TaVP (Pnma), wavelength: 450, thickness: 10 | PBEsol | lowest plasma energy ħω_p over all polarisations 3.77 eV | reflectance at 450 nm 54 % | −ε1/ε2 at 450 nm 0.00 | lightness index L* 78 | CIELAB a* 3 | CIELAB yellow-blue coordinate b* 0.00
Y8B9F8 (Amm2, orthorhombic) | r2SCAN+rVV10 | lowest plasma energy ħω_p over all polarisations 0.72 eV | flat-surface solar absorptance 60 % | −ε1/ε2 at 633 nm 0.00 | reflectance at 633 nm 27 % | daylight transmittance at a film thickness of 10 nm 68 % | reflectance difference between polarizations at 633 nm 18 points
NiS2 (P-4m2, tetragonal) | r²SCAN | lowest plasma energy ħω_p over all polarisations 3.07 eV | flat-surface solar absorptance 34 % | daylight transmittance at a film thickness of 200 nm 0.0 % | reflectance at 633 nm 58 % | −ε1/ε2 at 633 nm 0.44 | reflectance difference between polarizations at 633 nm 15 points
Nb2In7C (R-3m), wavelength: 1240, thickness: 10 | r²SCAN | lowest plasma energy ħω_p over all polarisations 3.60 eV | Ep,mid/Ep,max of the three principal plasma energies 1 | reflectance at 1240 nm 79 % | −ε1/ε2 at 1240 nm 0.31 | lightness index L* 92 | CIELAB a* 0.00
Os2BeSi (Fm-3m), wavelength: 400, thickness: 10 | r²SCAN | lowest plasma energy ħω_p over all polarisations 8.88 eV | photon-energy span of the optically clear window above the lowest-lying plasmon mode 0.00 eV | reflectance at 400 nm 25 % | −ε1/ε2 at 400 nm 0.00 | lightness index L* 91 | CIELAB a* -12
NbSbHS2 (P-6m2) | r²SCAN | lowest plasma energy ħω_p over all polarisations 2.67 eV | flat-surface solar absorptance 46 % | −ε1/ε2 at 633 nm 0.00 | reflectance at 633 nm 43 % | daylight transmittance at a film thickness of 10 nm 38 %
LiZrS2 (R-3m, rhombohedral) | r²SCAN | lowest plasma energy ħω_p over all polarisations 1.70 eV | flat-surface solar absorptance 58 % | −ε1/ε2 at 633 nm 0.00 | reflectance at 633 nm 8 % | daylight transmittance at a film thickness of 10 nm 91 % | reflectance difference between polarizations at 633 nm 19 points
BaAl2Si2 (I4/mmm, tetragonal), wavelength: 532, thickness: 10 | PBEsol | lowest plasma energy ħω_p over all polarisations 4.23 eV | reflectance at 532 nm 56 % | −ε1/ε2 at 532 nm 0.00 | lightness index L* 79 | CIELAB a* -1 | CIELAB yellow-blue coordinate b* -3
K2MoGe2 (R-3), wavelength: 555, thickness: 200 | r²SCAN | lowest plasma energy ħω_p over all polarisations 0.91 eV | Ep,mid/Ep,max of the three principal plasma energies 0.26 | reflectance at 555 nm 38 % | −ε1/ε2 at 555 nm 0.00 | lightness index L* 67 | CIELAB a* -3
HfN6 (P63/m, hexagonal) | r²SCAN | lowest plasma energy ħω_p over all polarisations 1.92 eV | flat-surface solar absorptance 54 % | −ε1/ε2 at 800 nm 0.45 | reflectance at 800 nm 55 % | daylight transmittance at a film thickness of 10 nm 51 % | reflectance difference between polarizations at 800 nm 8 points
Li19Nb3Ru2Te6 (P4mm), wavelength: 633, thickness: 10 | PBEsol | lowest plasma energy ħω_p over all polarisations 0.00 eV | Ep,mid/Ep,max of the three principal plasma energies 1 | reflectance at 633 nm 28 % | −ε1/ε2 at 633 nm 0.00 | lightness index L* 57 | CIELAB a* 2
Li5Hg2Bi5 (I4mm, tetragonal), wavelength: 1000, thickness: 10 | r2SCAN+rVV10 | lowest plasma energy ħω_p over all polarisations 2.59 eV | reflectance at 1000 nm 85 % | −ε1/ε2 at 1000 nm 2.09 | lightness index L* 94 | CIELAB a* 1 | CIELAB yellow-blue coordinate b* 3
BaPd2Sn2 (P4/nmm), wavelength: 532, thickness: 10 | PBEsol | lowest plasma energy ħω_p over all polarisations 3.08 eV | reflectance at 532 nm 58 % | −ε1/ε2 at 532 nm 0.86 | lightness index L* 82 | CIELAB a* -1 | CIELAB yellow-blue coordinate b* 24
MoNiP8 (P-31c), wavelength: 633, thickness: 10 | PBEsol | lowest plasma energy ħω_p over all polarisations 1.55 eV | Ep,mid/Ep,max of the three principal plasma energies 0.91 | reflectance at 633 nm 53 % | −ε1/ε2 at 633 nm 0.00 | lightness index L* 77 | CIELAB a* 1
W2B7 (P-3m1, trigonal), wavelength: 633, thickness: 10 | r²SCAN | lowest plasma energy ħω_p over all polarisations 2.35 eV | Ep,mid/Ep,max of the three principal plasma energies 0.66 | reflectance at 633 nm 52 % | −ε1/ε2 at 633 nm 0.00 | lightness index L* 76 | CIELAB a* -2
PdAl2 (Fm-3m, cubic) | r²SCAN | lowest plasma energy ħω_p over all polarisations 8.53 eV | flat-surface solar absorptance 17 % | −ε1/ε2 at 633 nm 5.09 | reflectance at 633 nm 91 % | daylight transmittance at a film thickness of 10 nm 60 %
YIrP (I41md, tetragonal), wavelength: 1240, thickness: 10 | r²SCAN | lowest plasma energy ħω_p over all polarisations 2.98 eV | reflectance at 1240 nm 61 % | −ε1/ε2 at 1240 nm 0.00 | lightness index L* 75 | CIELAB a* -3 | CIELAB yellow-blue coordinate b* 2
Zr3CdC (Pm-3m, cubic) | r²SCAN | lowest plasma energy ħω_p over all polarisations 3.70 eV | flat-surface solar absorptance 51 % | −ε1/ε2 at 450 nm 0.18 | reflectance at 450 nm 59 % | reflectance difference between polarizations at 450 nm 0 points
LuRh3 (Pm-3m, cubic), wavelength: 633, thickness: 10 | PBEsol | lowest plasma energy ħω_p over all polarisations 5.82 eV | photon-energy span of the optically clear window above the lowest-lying plasmon mode 0.00 eV | reflectance at 633 nm 76 % | −ε1/ε2 at 633 nm 0.93 | lightness index L* 90 | CIELAB a* -2
SrSbTe2 (P4/mmm) | r2SCAN+rVV10 | lowest plasma energy ħω_p over all polarisations 6.48 eV
YCI (C2/m, monoclinic) | r²SCAN | lowest plasma energy ħω_p over all polarisations 0.58 eV | flat-surface solar absorptance 61 % | −ε1/ε2 at 633 nm 0.00 | reflectance at 633 nm 32 % | daylight transmittance at a film thickness of 10 nm 87 %
Li5Cu2Ge2 (P-3m1, trigonal) | r2SCAN+rVV10 | lowest plasma energy ħω_p over all polarisations 3.80 eV | flat-surface solar absorptance 41 % | −ε1/ε2 at 633 nm 1.15 | reflectance at 633 nm 69 %
BaAgSn (P63/mmc, hexagonal) | r2SCAN+rVV10 | lowest plasma energy ħω_p over all polarisations 1.74 eV | flat-surface solar absorptance 46 % | −ε1/ε2 at 1064 nm 0.00 | reflectance at 1064 nm 55 % | daylight transmittance at a film thickness of 10 nm 55 % | reflectance difference between polarizations at 1064 nm 28 points
Na2Pt2B (P4/mbm, tetragonal), wavelength: 633, thickness: 10 | PBEsol | lowest plasma energy ħω_p over all polarisations 3.88 eV | photon-energy span of the optically clear window above the lowest-lying plasmon mode 0.16 eV | reflectance at 633 nm 24 % | −ε1/ε2 at 633 nm 0.00 | lightness index L* 60 | CIELAB a* 2
CaTaN2 (Fd-3m) | r²SCAN | lowest plasma energy ħω_p over all polarisations 4.27 eV | flat-surface solar absorptance 50 % | daylight transmittance at a film thickness of 200 nm 2 % | Ep,mid/Ep,max of the three principal plasma energies 1
Cd3Si8C8 (P3m1, trigonal), wavelength: 450, thickness: 10 | PBEsol | lowest plasma energy ħω_p over all polarisations 0.00 eV | Ep,mid/Ep,max of the three principal plasma energies 1 | photon-energy span of the optically clear window above the lowest-lying plasmon mode 0.00 eV | reflectance at 450 nm 13 % | −ε1/ε2 at 450 nm 0.00 | lightness index L* 76
MgIr8 (I4/mmm, tetragonal), wavelength: 633, thickness: 10 | PBEsol | lowest plasma energy ħω_p over all polarisations 3.45 eV | Ep,mid/Ep,max of the three principal plasma energies 0.69 | reflectance at 633 nm 73 % | −ε1/ε2 at 633 nm 0.55 | lightness index L* 87 | CIELAB a* 1
ThCl2 (P-3m1, trigonal) | r²SCAN | lowest plasma energy ħω_p over all polarisations 0.32 eV | flat-surface solar absorptance 50 % | −ε1/ε2 at 633 nm 1.11 | reflectance at 633 nm 61 % | daylight transmittance at a film thickness of 10 nm 84 %
SrPbSb2 (P4/mmm, tetragonal), wavelength: 532, thickness: 10 | PBEsol | lowest plasma energy ħω_p over all polarisations 4.20 eV | reflectance at 532 nm 76 % | −ε1/ε2 at 532 nm 1.34 | lightness index L* 90 | CIELAB a* -3 | CIELAB yellow-blue coordinate b* 6
AgSn5Sb3P (R3m, rhombohedral), wavelength: 633, thickness: 10 | r²SCAN | lowest plasma energy ħω_p over all polarisations 4.13 eV | Ep,mid/Ep,max of the three principal plasma energies 1 | reflectance at 633 nm 80 % | −ε1/ε2 at 633 nm 0.97 | lightness index L* 92 | CIELAB a* 0.00
AgBr8 (C2/m, monoclinic) | r²SCAN | lowest plasma energy ħω_p over all polarisations 0.43 eV | flat-surface solar absorptance 69 % | −ε1/ε2 at 633 nm 0.00 | reflectance at 633 nm 33 % | daylight transmittance at a film thickness of 10 nm 35 %
RbBa3Bi4O12 (Im-3m, cubic) | r²SCAN | lowest plasma energy ħω_p over all polarisations 3.79 eV | flat-surface solar absorptance 51 % | −ε1/ε2 at 633 nm 0.00 | reflectance at 633 nm 1 % | daylight transmittance at a film thickness of 10 nm 91 % | reflectance difference between polarizations at 633 nm 0 points